With r2SCAN+U, we obtain for monoclinic BaLaMnF$_7$ (space group P2$_1$/c) a formation energy of -3.94 eV/atom.